Simulation summary

We ran optB88-vdW on Zn5AgSi (P4/mmm, No. 123) and found that its atomic volume is 16.5 A^3/atom.